DFT results

When Nb2VCoP2 in Pmc21 is calculated with r²SCAN, the density is 7.44 g cm⁻³, the E_compound − E_competing phases is 55 meV per atom, the cohesion energy is 5.72 eV atom⁻¹ and the density of states at the Fermi level is 0.54 per eV per atom.
When LiLaO2 in I41/amd is calculated with r²SCAN, the density is 4.64 g cm⁻³, the E_compound − E_competing phases is 143 meV per atom and the cohesion energy is 5.70 eV atom⁻¹.
When Sc2O2(SO4) in P-4 is calculated with r²SCAN, the density is 3.50 g cm⁻³, the E_compound − E_competing phases is 63 meV per atom and the cohesion energy is 5.90 eV atom⁻¹.
We ran r²SCAN on Tl3AsO4 in P63 and found that its density is 7.25 g cm⁻³ and its cohesion energy is 3.75 eV atom⁻¹.